First-principles data

MACE-MPA-0+D3(BJ) (machine-learned potential) predicts that cubic ZrO2 in Fm-3m has a ΔE_f of -3.5 eV/atom. As measured, ZrO2 (phase not stated) has a formation enthalpy of -258.2 kcal/mol, or -3.732 eV/atom (298 K). PET-OMat-S (machine-learned potential) gives ordered Hg₀.₅Zn₀.₅Te in R3m, rhombohedral a ΔE_f of -0.3 eV/atom. LDA predicts that CaCo₂Ge₂ in I4/mmm, tetragonal has a ΔE_f of -0.6 eV/atom. GGA-PBE gives In₅AlAs₆ in P-4m2, tetragonal (remark: doubtful: it includes the strain energy of another functional's geometry) a ΔE_f of -0.3 eV/atom. PBE+U predicts that MnTi₃O₄F₆ in Fm-3m, cubic has a ΔE_f of -3.3 eV/atom. r²SCAN+rVV10 predicts that Li₂SiO₃ in Cmc2₁, orthorhombic has a ΔE_f of -2.8 eV/atom. Measurements on it find a formation enthalpy of -1648.1 kJ/mol (298 K). PET-OMAD-S (machine-learned potential) predicts that Hg₂TiSe₄ in I-4, tetragonal has a ΔE_f of -0.5 eV/atom. GGA-PBE gives Ca2HfZrO6 in P4/mmm a ΔE_f of -3.2 eV/atom. GGA-PBEsol gives WNbCo₆ in P-6m2, hexagonal (remark: doubtful) a ΔE_f of -0.2 eV/atom. r²SCAN predicts that AgSnF₆ in P-1, triclinic (remark: doubtful: it includes the strain energy of another functional's geometry) has a ΔE_f of -2.1 eV/atom. GGA-PBEsol gives Hf2ZrGeO8 in R3m a ΔE_f of -3.0 eV/atom. revTPSS gives Al₃P₂As in P3m1, trigonal a ΔE_f of -0.5 eV/atom.